DFT results

- SnSi6C7 (R3): GFN1-xTB (tight binding) bulk modulus 196 GPa
- Ir3CoAg4Te8 (R-3m): MACE-MPA-0 (machine-learned potential) bulk modulus 69 GPa
- BiAg2O3 (Pc): DFT (PBEsol) bulk modulus 109 GPa
- NiMn3Se6 (R-3): MACE-MPA-0 (machine-learned potential) bulk modulus 44 GPa
- GaIrRuV (F-43m): DFT (PBEsol) bulk modulus 263 GPa
- Zn3CdHg4Te8 (Cm): Stillinger-Weber (force field) bulk modulus 47 GPa
- CaSrSi (F-43m): MACE-MPA-0 (machine-learned potential) bulk modulus 34 GPa
- InGeO3 (P-31m): DFT (PBEsol) bulk modulus 107 GPa
- ZrS2Br2 (C2/m): rVV10 bulk modulus 24 GPa
- LiAlS2 (R3m): SevenNet-l3i5 (machine-learned potential) bulk modulus 60 GPa
- Zn3MgBa2Si4 (P-4m2): PET-OMAD-S (machine-learned potential) bulk modulus 60 GPa
- IrFeTiHf (F-43m): DFT (PBEsol) bulk modulus 204 GPa
- TaSiGe (P3112): PET-OMat-S (machine-learned potential) bulk modulus 166 GPa
- Zn2NiCo (Fm-3m): PET-OMat-S (machine-learned potential) bulk modulus 153 GPa
- KLiCu2Br4 (I222): PET-MAD-S 1.6 (machine-learned potential) bulk modulus 12 GPa
- BaCuGe3 (Fmm2): DFT (PBEsol) bulk modulus 70 GPa
- Pd3Cd (P63/mmc): r2SCAN meta-GGA bulk modulus 151 GPa
- AlGaInTe3 (Cm): SevenNet-l3i5+D3(BJ) (machine-learned potential) bulk modulus 20 GPa
- Fr5HF4 (I4/m): DFT (PBEsol) bulk modulus 21 GPa
- Al3PtCo2Zr3 (P-62m): DFT (PBEsol) bulk modulus 159 GPa
- Zn2Ni6N (Fm-3m): PET-OMat-S (machine-learned potential) bulk modulus 176 GPa
- Hg4Cd2S5Te (P3): PET-OMat-S (machine-learned potential) bulk modulus 47 GPa
- SrAu3Si2 (C2/m): PET-OMat-S (machine-learned potential) bulk modulus 77 GPa
- Nb3TaAsP3 (C2): DFT (PBEsol) bulk modulus 200 GPa